Q: What does DFT (r2SCAN) give for tetragonal ZnRb2GeSe4 [I-42m] (-3% biaxial strain in the (100) plane, other dimensions held)?
A: The average nearest-neighbor distance is 2.596 Å, the shortest Zn–X distance (X in the first shell) is 2.483 Å and the longest Zn–neighbour distance in the first coordination sphere is 2.483 Å.

Task: estimate the r²SCAN+D3(BJ) result for trigonal Hf3S2Se3Te [P3m1] (-2.4% biaxial strain in the (0001) plane, other dimensions held).
Answer: average nearest-neighbor distance 2.616 Å, shortest S–X distance (X in the first shell) 2.531 Å and longest S–neighbour distance in the first coordination sphere 2.535 Å

Q: What does DFT (PBEsol) give for Ti2TaZrN4 [I4/mmm] (on the lattice of Ti2TaNbN4)?
A: The average nearest-neighbor distance is 2.134 Å and the mean distance between the zirconium site and the 6 closest atoms is 2.161 Å.

Task: estimate the DFT (r2SCAN) result for orthorhombic TaLaO4 (-3.6% biaxial strain in the (010) plane, other dimensions held).
Answer: average nearest-neighbor distance 1.995 Å, shortest O–X distance (X in the first shell) 1.877 Å and longest O–neighbour distance in the first coordination sphere 2.068 Å

Q: What does rev-vdW-DF2 give for tetragonal PbF4 [I4/mmm] (+1.5% biaxial strain in the (001) plane, other dimensions held)?
A: The average nearest-neighbor distance is 2.073 Å, the shortest Pb–X distance (X in the first shell) is 1.988 Å and the longest Pb–neighbour distance in the first coordination sphere is 2.199 Å.

Task: estimate the DFT (r2SCAN) result for Ba2ZnCd3Ge4 [C222] (on the lattice of Ba2MgCd3Ge4).
Answer: average nearest-neighbor distance 2.866 Å and mean distance between the zinc site and the 4 closest atoms 2.721 Å

Q: What does DFT (r2SCAN) give for MnCo5Ni2 [I4/mmm] (on the lattice of MnCo5Pt2)?
A: The average nearest-neighbor distance is 2.612 Å and the mean distance between the nickel site and the 12 closest atoms is 2.612 Å.

Task: estimate the DFT (r2SCAN) result for orthorhombic AgPdO2 [Pmmm] (+2% biaxial strain in the (001) plane, other dimensions held).
Answer: average nearest-neighbor distance 2.068 Å, shortest Pd–X distance (X in the first shell) 2.023 Å and longest Pd–neighbour distance in the first coordination sphere 2.023 Å

Q: What does DFT (r2SCAN) give for orthorhombic Al2Ga3InAs6 [Pmm2] (on the lattice of InGa3Al2P6)?
A: The average nearest-neighbor distance is 2.378 Å and the mean distance between the arsenic site and the 4 closest atoms is 2.397 Å.

Q: What does DFT (r2SCAN) give for orthorhombic BaSeBr [Immm] (on the lattice of BaSBr)?
A: The average nearest-neighbor distance is 2.971 Å and the average Se-site bond length (first coordination sphere) is 2.406 Å.

Q: What does DFT (r2SCAN) give for cubic CoRuMo6 [Pm-3] (on the lattice of V6RuCo)?
A: The average nearest-neighbor distance is 2.397 Å and the mean distance between the molybdenum site and the 14 closest atoms is 2.722 Å.

Q: What does DFT (r2SCAN) give for monoclinic GeSi3O8 [C2/m] (on the lattice of SnSi3O8)?
A: The average nearest-neighbor distance is 1.820 Å and the mean distance between the germanium site and the 6 closest atoms is 1.918 Å.

Q: What does DFT (r2SCAN) give for KGaSnS4 [I-4] (+1.5% biaxial strain in the (001) plane, other dimensions held)?
A: The average nearest-neighbor distance is 2.438 Å, the shortest K–X distance (X in the first shell) is 3.158 Å and the longest K–neighbour distance in the first coordination sphere is 3.158 Å.

Q: What does DFT (PBEsol) give for Li2O [Fm-3m] (-4.5% biaxial strain in the (110) plane, other dimensions held)?
A: The average nearest-neighbor distance is 1.901 Å, the shortest O–X distance (X in the first shell) is 1.901 Å and the longest O–neighbour distance in the first coordination sphere is 1.952 Å.

Task: estimate the DFT (r2SCAN) result for ZrTi2AgN [P4/mmm] (+2% uniaxial strain along [110], other dimensions held).
Answer: average nearest-neighbor distance 2.291 Å, shortest Ag–X distance (X in the first shell) 2.937 Å and longest Ag–neighbour distance in the first coordination sphere 3.058 Å

Q: What does DFT (r2SCAN) give for monoclinic GaAlLi2I8 [C2] (+1.5% uniaxial strain along [001], other dimensions held)?
A: The average nearest-neighbor distance is 2.604 Å, the shortest Li–X distance (X in the first shell) is 2.796 Å and the longest Li–neighbour distance in the first coordination sphere is 2.801 Å.

Q: What does DFT (r2SCAN) give for FrAlS2 [C2/c] (on the lattice of FrGaS2)?
A: The average nearest-neighbor distance is 2.643 Å and the mean distance between the aluminum site and the 4 closest atoms is 2.266 Å.

Q: What does r²SCAN+D3(BJ) give for Sb3AsO4F4 [P1] (remark: doubtful: two programs disagree under rVV10)?
A: The average nearest-neighbor distance is 1.905 Å, the lattice constant c is 6.546 Å and the mean distance between the antimony site and the 3 closest atoms is 1.977 Å.

Q: What does DFT (r2SCAN) give for orthorhombic Cd2OSe [Fdd2] (on the lattice of Mn2OSe)?
A: The average nearest-neighbor distance is 2.164 Å and the mean distance between the cadmium site and the 2 closest atoms is 2.062 Å.

Task: estimate the DFT (r2SCAN) result for Nb2GeC MAX phase (on the lattice of Nb2AuC).
Answer: average nearest-neighbor distance 2.373 Å and mean distance between the germanium site and the 12 closest atoms 3.018 Å

Q: What does DFT (r2SCAN) give for tetragonal AlW [P4/nmm] (on the lattice of WSi)?
A: The average nearest-neighbor distance is 2.612 Å and the mean distance between the aluminum site and the 14 closest atoms is 2.811 Å.

Task: estimate the DFT (PBEsol) result for Ga3AlP4 [R3m] (-2.4% uniaxial strain along [0001], other dimensions held).
Answer: average nearest-neighbor distance 2.326 Å, shortest Al–X distance (X in the first shell) 2.330 Å and longest Al–neighbour distance in the first coordination sphere 2.343 Å

Task: estimate the DFT (r2SCAN) result for rhombohedral PdYSi2 [R-3m] (on the lattice of YPdGe2).
Answer: average nearest-neighbor distance 2.640 Å and mean distance between the silicon site and the 3 closest atoms 2.510 Å

Q: What does DFT (r2SCAN) give for trigonal Ba2SF2 [P-3m1] (on the lattice of Sr2SF2)?
A: The average nearest-neighbor distance is 2.623 Å and the mean distance between the barium site and the 4 closest atoms is 2.543 Å.